amorphous In-Ga-Zn oxide (In:Ga:Zn = 1:3:6), Zn atom (bonded to 4 O; 2.98 Å from the defect) at an O vacancy holding one H (charge +1; as H on metal; the missing O was bonded to 1 In and 2 Zn; nearest metals Zn at 1.9 Å, In at 2.1 Å, Zn at 2.4 Å, Zn at 3.0 Å and Zn at 3.0 Å) | r²SCAN (remark: not checked against measurements; a learned potential made the glass; without the cell's charged background, about 0.2 eV higher per unit of positive charge; with the core hole its sign may differ) | initial-state Zn 1s binding-energy shift (relative to its element's mean in the defect-free film): 0.20 eV | initial-state Zn 1s binding-energy shift (relative to the same atom without the defect): 0.20 eV
gas-phase dissociative electron attachment e⁻ + BCl2(OMe) → BCl(OMe) + Cl⁻ | r2SCAN-D4//ωB97X-D3(BJ) (remark: not checked against measurements) | thermochemical threshold energy at 0 K: 1.45 eV
a-InGaZnO4, O atom (bonded to 1 In, 1 Ga and 1 Zn at 1.81 to 2.21 Å), defect-free, melt-quenched sample 4 | r²SCAN (remark: such values missed their lab check; a learned potential made the glass) | quadrupole coupling C_Q of ¹⁷O: 4.48 MHz | field-gradient asymmetry η: 0.43
4-atom Ti cluster on bare TiN(111), ending in Ti, most stable configuration found, no reaction with the surface | GGA-PBEsol (remark: the same calculation in r2SCAN+rVV10 missed its lab check; includes a change of the slab's own moment; the slab's magnetism may be an artefact) | binding energy per atom against isolated adatoms (positive if bound): 0.50 eV | energy to detach one atom as an isolated adatom: 0.78 eV | energy per atom relative to the bulk metal: 0.38 eV | binding energy per atom against free atoms (positive if bound): 5.45 eV | energy to split into adsorbed clusters of 2 and 2 atoms: 1.06 eV
TiSi2 (Fddd), random vacancies on the Ti sublattice, 9% of Ti sites, equivalent to 2.9 per 100 total lattice sites, no thermal vibrations, isotropic average | PBEsol + Kubo-Greenwood (remark: not checked against measurements) | residual resistivity: 77.2 μΩ cm | residual resistivity per defect concentration: 27 μΩ cm per % of sites
Si(111), with one H on each top Si atom, then modified (H replaced by Br: 7.8 per nm²), recoil ejection of Br from the surface, kick along the outward normal to the Br atom, which has 1 Br-Si bond to the surface and is outermost, 1.15 nm² cell at 0 K | PBEsol on r2SCAN geometries (remark: the same calculation in r2SCAN missed its lab check on differences between elements' cohesive energies) | frozen-atom removal energy (to take neutral Br far away with every atom frozen): 3.65 eV
gas-phase dissociative ionization e⁻ + c-C4F8 → c-C4F7 + F⁺ + 2 e⁻, parent molecule: octafluorocyclobutane | PBE0-D3(BJ)//ωB97X-D3(BJ) | thermochemical threshold energy at 0 K: 22.10 eV
polycrystalline C11b WSi2 interconnect line with a 2 nm nonconducting liner, aspect ratio of 2, T = 295 K, totally diffuse walls, grain length matching line width | PBEsol + a Boltzmann-Landauer line model (remark: not checked against measurements; some of the line model's inputs missed their lab checks; the grain boundaries' resistance may depend on the cell; the grain boundaries' resistance may not be converged; another form of a grain boundary would change it) | resistance per length (10 nm wide trench): 32100 Ω/μm | resistance per length (15 nm wide trench): 6350 Ω/μm | resistance per length (20 nm wide trench): 2280 Ω/μm | resistance per length (50 nm wide trench): 123 Ω/μm